Q: What does HISS give for Mn3Re3Cd2Ge4 (Cmmm) (remark: doubtful: the cell and its end members may not have kept one structure)?
A: The mixing enthalpy with respect to P6/mmm Mn3CdGe2 and P6/mmm Re3CdGe2 is -52.83 meV per atom.